First-principles data

reaction Ru(CH3)Cp(CO)2* → Ru(CH3)(CO)2* + (Cp)* on Ru(0001) precovered with 6.3 CH3 per nm², surface cell area 1.59 nm² by optB88-vdW//rev-vdW-DF2 (remark: the same calculation in rev-vdW-DF2 missed its lab check on clean surfaces' barriers; the layer rearranges into a higher form than its reference, and a lower one may exist; the search may have missed a lower arrangement of the layer; a lower path may have been missed; only an estimate, as no saddle converged) => activation energy from the adsorbed reactant 1.88 eV, E_a,app (from the gas-phase reactant) 0.50 eV
ordered Hf0.5Zr0.5O2 [P-1, triclinic], Cd(Hf), ordered alloy by r2SCAN with HSE06 band edges + a polaron self-interaction correction (remark: a charge may not be stable; the host's gap may be too narrow; the carriers probably lie mostly on the host's atoms) => transition level ε(0/-) measured from the VBM 1.11 eV, transition level ε(0/-) measured down from the CBM 4.27 eV, transition level ε(-/2-) measured from the VBM 1.22 eV, transition level ε(-/2-) measured down from the CBM 4.15 eV
AbBcBbA BcCaCcB to AbBcBbA CaAbAaC sliding transition of a parallel MoSi2N4 bilayer, 4 GPa out-of-plane compression, bottom-to-top site notation, anions capitalized by rev-vdW-DF2 (remark: not checked against measurements; this method probably binds layers somewhat too strongly) => barrier to relative in-plane translation of the layers 25.17 meV per unit cell, area-normalized sliding barrier 3.447 meV/Å^2
chlorine-terminated Si0.5Ge0.5 (100) in the 2×1 reconstruction with singly capped dimer atoms, one impact of a neutral 50 eV Ar atom, incidence angle 75° to the normal, impact parameters 1.85 Å (Cl, 1.9 Å above the top) and 1.08 Å (Cl, 2.0 Å above the top), 0 K, depth zero at the highest host atom, positive inward, negative outward by r2SCAN molecular dynamics (remark: one trajectory, not a mean) => instantaneous separation r between the projectile and its nearest neighbour at 180.9 fs 3.92 Å